Calculations on RbBa4F10 [#139] with r²SCAN yield a Rb 4p electron count per atom (filled states) of 6.0, a centroid of the occupied Rb 4p PDOS (EF = 0) of -6.47 eV, a Ba 5p electron count per atom (filled states) of 5.9, a centroid of the occupied Ba 5p PDOS (EF = 0) of -8.22 eV, a F 2p electron count per atom (filled states) of 5.8 and a centroid of the occupied F 2p PDOS (EF = 0) of -0.82 eV.
Calculations on Sc3PtCu2In3 [#189] with r²SCAN yield a Sc 3d electron count per atom (filled states) of 1.8, a centroid of the occupied Sc 3d PDOS (EF = 0) of -1.76 eV, a Pt 5d electron count per atom (filled states) of 9.0, a centroid of the occupied Pt 5d PDOS (EF = 0) of -3.60 eV, a Cu 3d electron count per atom (filled states) of 9.7 and a centroid of the occupied Cu 3d PDOS (EF = 0) of -3.25 eV.
With r2SCAN+U, we obtain for Ti3NbV2(PO4)6 [#146] a P 3p electron count per atom (filled states) of 1.0, an occupied P 3p band center relative to the valence band maximum of -7.80 eV, an O 2p electron count per atom (filled states) of 5.0 and an occupied O 2p band center relative to the valence band maximum of -5.58 eV.
Calculations on Pd5AuTe [P4/mmm] with r²SCAN yield a Te 5p electron count per atom (filled states) of 3.9 and a centroid of the occupied Te 5p PDOS (EF = 0) of -5.15 eV.
With r²SCAN, we obtain for Ti6Ni5Zn [#12] a Ti 3d electron count per atom (filled states) of 3.0, a centroid of the occupied Ti 3d PDOS (EF = 0) of -1.99 eV, a Ni 3d electron count per atom (filled states) of 8.8, a centroid of the occupied Ni 3d PDOS (EF = 0) of -2.46 eV, a Zn 3d electron count per atom (filled states) of 9.9 and a centroid of the occupied Zn 3d PDOS (EF = 0) of -7.47 eV.
With r²SCAN, we obtain for CsTi3O(PO4)(P2O7)2 [#8] a Cs 5p electron count per atom (filled states) of 6.0, an occupied Cs 5p band center relative to the valence band maximum of -5.78 eV, a Ti 3d electron count per atom (filled states) of 1.9, an occupied Ti 3d band center relative to the valence band maximum of -3.61 eV, a P 3p electron count per atom (filled states) of 1.1 and an occupied P 3p band center relative to the valence band maximum of -5.23 eV.
With r2SCAN+rVV10, we obtain for Ba2BiMgSe5 [#36] a Ba 5p electron count per atom (filled states) of 6.0, a centroid of the occupied Ba 5p PDOS (EF = 0) of -12.04 eV, a Bi 6s electron count per atom (filled states) of 1.9, a centroid of the occupied Bi 6s PDOS (EF = 0) of -10.32 eV, a Bi 6p electron count per atom (filled states) of 2.4 and a Se 4p electron count per atom (filled states) of 5.0.
Calculations on NiIrCuSn [F-43m] with r²SCAN yield a Sn 5s electron count per atom (filled states) of 1.4, a centroid of the occupied Sn 5s PDOS (EF = 0) of -9.07 eV, a Sn 5p electron count per atom (filled states) of 2.9 and a centroid of the occupied Sn 5p PDOS (EF = 0) of -4.79 eV.
With r²SCAN, we obtain for LaInAl [P-6m2] a La 5d electron count per atom (filled states) of 2.0, a centroid of the occupied La 5d PDOS (EF = 0) of -1.50 eV, a La 4f electron count per atom (filled states) of 0.1, a centroid of the occupied La 4f PDOS (EF = 0) of -1.28 eV, an In 5s electron count per atom (filled states) of 1.0 and a centroid of the occupied In 5s PDOS (EF = 0) of -6.12 eV.
With r²SCAN, we obtain for YVCo2Sb2 [#31] a Sb 5s electron count per atom (filled states) of 1.5, an occupied Sb 5s band center relative to the valence band maximum of -9.88 eV, a Sb 5p electron count per atom (filled states) of 3.7 and an occupied Sb 5p band center relative to the valence band maximum of -3.33 eV.
Calculations on Rb7N12Se [#148] with r²SCAN yield a Rb 4p electron count per atom (filled states) of 6.0, a centroid of the occupied Rb 4p PDOS (EF = 0) of -13.19 eV, a N 2p electron count per atom (filled states) of 3.3, a centroid of the occupied N 2p PDOS (EF = 0) of -7.68 eV, a Se 4p electron count per atom (filled states) of 5.4 and a centroid of the occupied Se 4p PDOS (EF = 0) of -2.12 eV.
Calculations on C5H14AsF3O2P2 [#2] with r2SCAN+rVV10 yield a C 2p electron count per atom (filled states) of 3.6, an occupied C 2p band center relative to the valence band maximum of -4.10 eV, a H 1s electron count per atom (filled states) of 0.6, an occupied H 1s band center relative to the valence band maximum of -4.48 eV, an As 4s electron count per atom (filled states) of 1.6 and an occupied As 4s band center relative to the valence band maximum of -6.55 eV.
With r²SCAN, we obtain for AlCr5S8 [#216] an Al 3p electron count per atom (filled states) of 1.6, a Cr 3d electron count per atom (filled states) of 4.7, an occupied Cr 3d band center relative to the valence band maximum of -2.52 eV, a S 3p electron count per atom (filled states) of 4.7 and an occupied S 3p band center relative to the valence band maximum of -3.89 eV.
With r²SCAN, we obtain for WNi4Ru [#216] a W 5d electron count per atom (filled states) of 5.0, a centroid of the occupied W 5d PDOS (EF = 0) of -3.14 eV, a Ni 3d electron count per atom (filled states) of 8.8, a centroid of the occupied Ni 3d PDOS (EF = 0) of -2.43 eV, a Ru 4d electron count per atom (filled states) of 7.3 and a centroid of the occupied Ru 4d PDOS (EF = 0) of -2.73 eV.
With r²SCAN, we obtain for Sr2Ru2GeN [Immm] a Ru 4d electron count per atom (filled states) of 7.4, a centroid of the occupied Ru 4d PDOS (EF = 0) of -2.05 eV, a Ge 4s electron count per atom (filled states) of 1.5, a centroid of the occupied Ge 4s PDOS (EF = 0) of -8.97 eV, a Ge 4p electron count per atom (filled states) of 3.1 and a centroid of the occupied Ge 4p PDOS (EF = 0) of -2.95 eV.
Calculations on C5H10ErNO8 [P21] with r2SCAN+rVV10 yield a C 2p electron count per atom (filled states) of 2.2, an occupied C 2p band center relative to the valence band maximum of -5.23 eV, an O 2p electron count per atom (filled states) of 4.7 and an occupied O 2p band center relative to the valence band maximum of -2.74 eV.